Simulation summary

At the PBE0-D3(BJ) on r²SCAN+rVV10 geometries level, one N2 molecule in Nb₂O₅ in non-crystalline form (at one cell's lowest site, centred 2.73 Å from the nearest atom of the undisturbed glass, closest contact N to O 2.66 Å) (remark: not checked against measurements; a learned potential made the glass) shows an E(host + dissolved gas) − E(host) − E(free gas) of 0.12 eV.

According to PBEsol on rescaled r²SCAN geometries, oxygen trapped by the silicon vacancy in nickel disilicide [Fm3̄m] (O next to 1 Si and 2 Ni, including the vacancy's formation, O taken from H2O with release of H2, removed Si referred to the pure element) (remark: not checked against measurements) has a solution energy without ZPE correction of 2.06 eV and a solution energy E_sol with r²SCAN ZPE of 1.83 eV.

At the PBEsol on r²SCAN geometries level, the point defect Ga_P in molybdenum phosphide [P6̄m2] (remark: not checked against measurements) shows a Ga impurity formation energy, referenced to bulk Ga and bulk P of 1.59 eV.

According to RPBE on r²SCAN geometries, interstitial Mo in Pd2Si [P-62m] (remark: not checked against measurements; a lower, disordered structure isn't counted; it pushes an atom of Pd off its site) has a dissolution energy of Mo, referenced to bulk Mo of 2.04 eV.

According to r2SCAN meta-GGA, phosphorus trapped by the carbon vacancy in AlTi₂C [P6₃/mmc] (P next to 6 Ti, including the vacancy's formation, P taken from P2 gas, removed C referred to the pure element) (remark: not checked against measurements) has a solution energy without ZPE correction of 0.21 eV and a heat of solution with zero-point correction of 0.27 eV.

According to optB86b-vdW on r²SCAN geometries, the point defect Ge_B in niobium diboride [P6/mmm] (remark: not checked against measurements) has a Ge impurity formation energy, referenced to bulk Ge and bulk B of 4.56 eV.

At the RPBE on r²SCAN geometries level, interstitial Ta in TiC [Fm-3m] (remark: not checked against measurements; it pushes an atom of Ti off its site) shows a dissolution energy of Ta, referenced to bulk Ta of 7.29 eV.